First-principles data

DFT (r2SCAN) run on BaHfS₃ (No. 194) finished: E_f = -2.10 eV per atom
rVV10 run on ordered In₀.₅Ga₀.₅S (No. 160) (remark: doubtful: it includes the strain energy of another functional's geometry) finished: E_f = -0.65 eV per atom